We ran r²SCAN on Mg5AgAl [C2/c] and found that its volume is 20.7 Å³/atom. We ran r²SCAN on DyS [Fm-3m] and found that its volume is 20.8 Å³/atom. When perovskite MgNi3C is calculated with r²SCAN, the volume is 10.8 Å³/atom. When YAu2Ga2 [I4/mmm] is calculated with r²SCAN, the volume is 19.6 Å³/atom. We ran r²SCAN on Cs3Pb2PaO6 [P-3m1] and found that its volume is 23.1 Å³/atom. We ran r²SCAN on ZrMnAs [P-62m] and found that its volume is 16.7 Å³/atom. When CaAu9Al2 [I4_1/amd] is calculated with r²SCAN, the volume is 18.6 Å³/atom. We ran r2SCAN+rVV10 on Na3Cl [P4/mmm] and found that its volume is 29.0 Å³/atom. We ran r²SCAN on Rb3KBi2O5 [Cm] and found that its volume is 23.7 Å³/atom. We ran r2SCAN+rVV10 on Rb2CeSnSe4 [P2/m] and found that its volume is 31.6 Å³/atom. When La3Pd4Ge4 [Immm] is calculated with r²SCAN, the volume is 21.4 Å³/atom. We ran r²SCAN on DyGaO3 [Pnma] and found that its volume is 10.9 Å³/atom.